Simulation summary

compound	theory	interfacial energy [J/m²]
ScAu on AlGaN2(000-1)	DFT-r2SCAN	0.35
Ru2Si on Si(111), with segregated Ir	DFT-r2SCAN	-0.13
TaV2 on β-Ga2O3(-201)	DFT-r2SCAN	-2.00
NiGe on InAlP2(110)	DFT-r2SCAN	1.08
OsB2 contact to 3C-SiC(001)	DFT-r2SCAN	2.44
MgRh on AlP(001)	DFT-r2SCAN	0.24
Na on ZnS(110)	DFT-r2SCAN	-1.71
NbB2 on GaN(000-1)	DFT-r2SCAN	0.38